Formula; Space group; Theory; Remark; ΔH_mix relative to Hg2SiS4 (I-4) and Hg2SiSe4 (I-4) [meV atom⁻¹]
Hg2SiSe3S; #1; WC; doubtful: it includes the strain energy of another functional's geometry; 1.881